We ran B3LYP-D4/C-PCM with no outer waters on aqueous [Ti(C2H7O7P2)(OH)(H2O)3]²⁺ (octahedral, singlet, ligand bound by 2 phosphoryl O, protonated at alcohol O and phosphoryl O ×3; ligand, in any protonation state: 1-hydroxyethane-1,1-diphosphonate) and found that its shortest bond length from Ti to the ligand's phosphoryl O is 1.878 Å, its longest bond length from Ti to the ligand's phosphoryl O is 2.039 Å, its Ti–O(hydroxo) bond length is 1.743 angstrom, its shortest bond distance between titanium and an aqua ligand is 2.048 angstrom and its maximum Ti–O(water) bond length is 2.072 angstrom.